Computed values

Aluminum-site selenium in double perovskite strontium aluminum niobate (1 in 4) was studied in DFT (LDA) (remark: doubtful), where its net spin moment of the cell equals 0.002 μB and its largest spin moment on one atom equals 0.001 μB.